Calculated properties

Task: estimate the DFT (r2SCAN) result for Pd$_{3}$B$_{2}$ (#31).
Answer: density 9.30 g/cm³, decomposition energy (negative if stable) 42 meV atom⁻¹, cohesion energy 5.14 eV/atom and density of states at the Fermi energy 0.26 per eV per atom